{"compound": "monoclinic AlGaLu2OS5", "space_group": "Cm", "method": "MACE-MPA-0 (machine-learned potential)", "formation energy per atom [eV per atom]": -1.6}
{"compound": "titanium tin fluoride TiSnF8", "system": "2D slab, +2% in-plane biaxial strain", "method": "HSEsol", "conduction band minimum below the vacuum level [eV]": 6.5}